* Mn6AuGaC2 [P4/mmm], +0.5% biaxial strain in the (100) plane: optB88-vdW density of states at the Fermi level 0.697 states/eV per atom, spin polarisation near the Fermi level -44.32 %, largest spin moment on one atom 2.977 μB